Q: What does PBEsol give for a 2D sheet of ZrTe2 [P-3m1] (1 layer thick)?
A: The work function is 4.91 eV.

Q: What does PBE give for the (0 1 0) surface of TaWO4 [Cmmm] (thickness t = 14.2 Å)?
A: The work function is 4.87 eV.

Task: estimate the r2SCAN result for a (100)-oriented slab of Ni2GeSi (around 9 angstroms thick, outermost germanium swapped out for titanium).
Answer: work function 3.73 eV

Q: What does PBE give for a (100)-oriented slab of TaMo (around 10 angstroms thick, outermost tantalum swapped out for niobium)?
A: The work function is 3.75 eV.